Calculations on Pm-3m TbZn(100) on Im-3m W(100) with r²SCAN+rVV10 yield a work of separation of 4.33 J/m², a shortest distance across of 2.55 Å and a contact potential of -0.166 eV. With r²SCAN+rVV10, we obtain for hexagonal Ru(0001)/tetragonal InPS4(100) (remark: this method failed a lab check: work of separation) a work of separation of 2.13 J/m². Calculations on tetragonal SrNb4O6(001)/hexagonal Mg(0001) with r²SCAN+rVV10 yield a work of separation of 0.981 J/m², a shortest distance across of 2.09 Å and a contact potential of -0.926 eV. With r²SCAN+rVV10, we obtain for rhombohedral CdCN2(01-12)/monoclinic BiVO4(010) a work of separation of 0.784 J/m², a shortest distance across of 2.42 Å and an interface dipole of -0.595 eV. Calculations on orthorhombic NiSi(011)/orthorhombic SrCaSn(100), lattice match 4 with r²SCAN+rVV10 (remark: this method failed a lab check: work of separation) yield a work of separation of 1.73 J/m². Calculations on tetragonal BaZrN2(001)/cubic GaP(110) with r²SCAN+rVV10 yield a work of separation of 0.427 J/m², a shortest distance across of 3.25 Å and an interface dipole of -1.82 eV. With r²SCAN+rVV10, we obtain for P-3m1 Hf2N2S(0001) on 4H SiC(0001)A a work of separation of 4.51 J/m², a shortest distance across of 1.75 Å and an interface dipole of 1.48 eV. With r²SCAN+rVV10, we obtain for orthorhombic KCuO2(010)/tetragonal CuAlSe2(101), lattice match 2 a work of separation of 0.148 J/m², a shortest distance across of 3.28 Å and an interface dipole of -1.16 eV. Calculations on antiferroelectric PbZrO3(100)/cubic Ge(110), lattice match 4 with r²SCAN+rVV10 yield a work of separation of 0.806 J/m², a shortest distance across of 1.90 Å and an interface dipole of -0.854 eV. Calculations on face-centered cubic Rh(111)/hexagonal WN(0001), lattice match 4 with r²SCAN+rVV10 yield a work of separation of 6.47 J/m², a shortest distance across of 2.35 Å and a contact potential of -0.115 eV. Calculations on orthorhombic WP2(010)/hexagonal Co(10-11), lattice match 3 with r²SCAN+rVV10 yield a work of separation of 2.85 J/m², a shortest distance across of 2.14 Å and a contact potential of 0.294 eV. Calculations on tetragonal Sn(110)/orthorhombic Ir2Si(100), lattice match 2 with r²SCAN+rVV10 yield a work of separation of 3.08 J/m², a shortest distance across of 2.61 Å and a contact potential of -0.376 eV. With r²SCAN+rVV10, we obtain for Im-3m Na(110) on Pm-3m Cu3Au(111), fit 3 a work of separation of 1.48 J/m², a shortest distance across of 2.67 Å and a contact potential of -2.05 eV. Calculations on P21/c MoO2(10-1) on P-3m1 TiTe2(0001) with r²SCAN+rVV10 yield a work of separation of 0.223 J/m², a shortest distance across of 3.05 Å and a contact potential of -0.251 eV. With r²SCAN+rVV10, we obtain for trigonal CaCd2P2(10-11)/enargite-type Cu3PSe4(010) a work of separation of 0.602 J/m², a shortest distance across of 2.18 Å and an interface dipole of -0.680 eV. With r²SCAN+rVV10, we obtain for W(110) on CaO(001) (rock salt structure) (remark: this method failed a lab check: a work of adhesion's change between two substrates) a work of separation of 1.12 J/m², a work of adhesion (at most twice the metal's surface energy) of 1.12 J/m² and a contact angle of 136 degrees. Calculations on rhombohedral LaSb5O12(10-14)/tetragonal AlGaAs2(100) [zincblende (110)] with r²SCAN+rVV10 yield a work of separation of 1.89 J/m², a shortest distance across of 1.77 Å and an interface dipole of -0.578 eV. With r²SCAN+rVV10, we obtain for orthorhombic Sb2S3(101)/tetragonal PbTiO3(100) a work of separation of 0.590 J/m², a shortest distance across of 2.16 Å and an interface dipole of 1.07 eV. With r²SCAN+rVV10, we obtain for monoclinic TaAs2(20-1)/cubic TaN(100) a work of separation of 1.99 J/m², a shortest distance across of 2.56 Å and a contact potential of 1.99 eV. With r²SCAN+rVV10, we obtain for hexagonal Nb3S4(10-10)/hexagonal Ti2GaC(0001) a work of separation of 3.17 J/m², a shortest distance across of 2.28 Å and a contact potential of 0.0826 eV. With r²SCAN+rVV10, we obtain for I4/m Nb5Se4(110) on Fm-3m ZrO2(111), fit 3 (remark: this method failed a lab check: work of separation) a work of separation of 0.751 J/m². With r²SCAN+rVV10, we obtain for Fm-3m Al(110) on C2/c CaGa4O7(110) (remark: this method failed a lab check: work of separation) a work of separation of 1.87 J/m². With r²SCAN+rVV10, we obtain for P63/mcm Hf5Ge3(0001) on Fm-3m Cu(111) a work of separation of 2.97 J/m², a shortest distance across of 2.38 Å and a contact potential of -1.84 eV. With r²SCAN+rVV10, we obtain for Fddd TiSi2(001) on P-3m1 La2O2Se(0001) (remark: this method failed a lab check: work of separation) a work of separation of 1.55 J/m². With r²SCAN+rVV10, we obtain for Immm Na2PtO2(001) on F-43m CdTe(110) a work of separation of 0.552 J/m², a shortest distance across of 2.31 Å and an interface dipole of -2.06 eV. With r²SCAN+rVV10, we obtain for Fm-3m Cu(110) on F-43m BeSe(110) (remark: this method failed a lab check: work of separation) a work of separation of 1.14 J/m². With r²SCAN+rVV10, we obtain for C2/m HgCdO2(010) on P42/mnm TiO2(110), fit 2 a work of separation of 0.993 J/m², a shortest distance across of 1.86 Å and an interface dipole of -1.60 eV. Calculations on tetragonal Nb5Si3(100)/cubic RuGe(100) with r²SCAN+rVV10 (remark: this method failed a lab check: work of separation) yield a work of separation of 4.06 J/m². Calculations on Fm-3m Pb(100) on Pnma SrH2(100) with r²SCAN+rVV10 (remark: this method failed a lab check: work of separation) yield a work of separation of 0.507 J/m². With r²SCAN+rVV10, we obtain for monoclinic TiS3(001)/TiO2(100) [P4_2/mnm] a work of separation of 0.251 J/m², a shortest distance across of 3.05 Å and an interface dipole of -0.233 eV. With r²SCAN+rVV10, we obtain for the K(110)–Ta-terminated Ta2N(0001) interface a work of separation of 1.26 J/m², a work of adhesion (at most twice the metal's surface energy) of 0.265 J/m², a contact angle of 0 degrees and a spacing of 3.16 Å. With r²SCAN+rVV10, we obtain for tetragonal Ti5Te4(100)/monoclinic MgWO4(110) (remark: this method failed a lab check: work of separation) a work of separation of 0.819 J/m².